Computed values

RPA@r2SCAN run on Au1 Hf3 (No. 223) finished: formation energy per atom = -0.23 eV per atom